Q: What does r2SCAN0 give for P substituting for O (P_{O}) in orthorhombic antiperovskite OSiSr3 (25% P substitution)?
A: The calculated E_gap (HOMO-LUMO) is 0.000 eV.

Q: What does HSE06 give for Cr substituting for Sn (Cr_{Sn}) in tetragonal Ba3O7Sn2 (I4/mmm, tetragonal) (1 out of 4)?
A: The calculated E_gap (HOMO-LUMO) is 2.239 eV, the net spin magnetisation per cell is 2 Bohr magnetons and the largest on-site spin moment is 2.040 Bohr magnetons.

Task: estimate the HSEsol+SOC result for rhombohedral Ga5InSb6 (R3, rhombohedral).
Answer: calculated E_gap (HOMO-LUMO) 0.167 eV

Q: What does r2SCAN give for a neutral Zr-on-Te antisite (Zr_{Te}) in a sheet of TeZr (36-atom simulation cell)?
A: The calculated E_gap (HOMO-LUMO) is 0.000 eV.

Q: What does LDA give for a neutral As-on-B antisite (As_{B}) in tetragonal Al2As3B (I-4m2, tetragonal) (30-atom simulation cell)?
A: The calculated E_gap (HOMO-LUMO) is 0.018 eV.

Q: What does PBEsol give for monoclinic As5Nb2P3Ta2 (Cm, monoclinic)?
A: The calculated E_gap (HOMO-LUMO) is 0.000 eV.

Q: What does HSE06 give for the neutral Bi self-interstitial (Bi_{i}) in rhombohedral BiInSe2 (R3m, rhombohedral) (28-atom simulation cell)?
A: The calculated E_gap (HOMO-LUMO) is 0.000 eV.

Q: What does HSE06 give for Bi substituting for Si (Bi_{Si}) (3-fold site) in trigonal Ba2Si (P31m, trigonal) (1 out of 9)?
A: The calculated E_gap (HOMO-LUMO) is 0.000 eV.

Q: What does HISS give for a neutral Sn-on-Ge antisite (Sn_{Ge}) (site 3 of 11) in trigonal ordered Sn0.1875Ge0.6875Si0.125 (P3m1, trigonal) (48-atom simulation cell)?
A: The calculated E_gap (HOMO-LUMO) is 0.070 eV.

Q: What does LDA give for As substituting for S (As_{S}) in orthorhombic NiRb2S2 (Immm, orthorhombic) (25% As substitution)?
A: The calculated E_gap (HOMO-LUMO) is 0.000 eV.

Task: estimate the revPBE0 result for F substituting for O (site 4 of 8) in LaAlTa2O8 (Cm) (12.5% F).
Answer: calculated E_gap (HOMO-LUMO) 0.000 eV

Q: What does DD-r2SCANH give for Bi substituting for Ag (Bi_{Ag}) in chalcopyrite AgAlS2 (1 out of 8)?
A: The calculated E_gap (HOMO-LUMO) is 1.815 eV.

Q: What does r2SCAN give for the neutral O vacancy (V_{O}) (4-fold site) in orthorhombic CoCuMgO4 (Imma, orthorhombic) (28-atom simulation cell)?
A: The calculated E_gap (HOMO-LUMO) is 0.083 eV.

Task: estimate the HSE06 result for monoclinic ordered Sn0.375Ge0.375Si0.25 (Pm, monoclinic).
Answer: calculated E_gap (HOMO-LUMO) 0.121 eV

Task: estimate the PBEsol result for Sn substituting for Sb (Sn_{Sb}) (next to 3 Al and 1 Ga) in monoclinic Al5As6Ga3Sb2 (Cm, monoclinic) (1 out of 6) (remark: doubtful: the moment doesn't fit the electron count, so bands are partly filled on this k-mesh).
Answer: calculated E_gap (HOMO-LUMO) 0.000 eV

Task: estimate the WC result for triclinic Cd2Hg3Te7Zn2 (P1, triclinic).
Answer: calculated E_gap (HOMO-LUMO) 0.000 eV